| Formula | Symmetry | Theory | Calculated energy gap [eV] |
|---|---|---|---|
| Cu2CeK2S4 | C2/m | DFT-r2SCAN | 0.34 |